Compound, Symmetry, Case, Functional, r2SCAN+U+V max. site moment [μB]
Cs2MnCl6, Fm-3m, element: Mn, r2SCAN+U+V (U and V by linear response), 3.72